DFT results

PET-OMAD-S (machine-learned potential) run on Mg3AgCu2 (P4/mmm) (remark: without LO-TO splitting) finished: ω_max(Γ) = 273 cm^-1
HSE06+D3 run on GaCl2Br (C2/m), at 3 GPa (remark: without LO-TO splitting) finished: ω_max(Γ) = 446 cm^-1
PBEsol run on CaLaPdZn (Amm2) finished: incompressibility = 52 GPa
PBEsol run on HfNbF6 (Fm-3m) (remark: doubtful: a missing or small moment may come from starting with too little spin, or none) finished: mean density of states in a window of roughly ±0.2 eV centred on EF = 1.223 states/eV per atom
AM05 run on LaYPtPd (Amm2) finished: volume per atom = 23.0 Å³ per atom
PET-OMat-S (machine-learned potential) run on Zr2RuZn (P4/mmm) finished: E_form = -0.44 eV atom⁻¹
DSH run on TlPbGaF6 (P3) finished: theoretical lowest direct band-gap energy E_dir = 7.398 eV
r²SCAN run on InGa3P4 (P3m1), -3.6% equibiaxial strain in (10-10), other strain components zero finished: lowest zone-centre optic mode frequency (negative when imaginary) = 45.83 cm^-1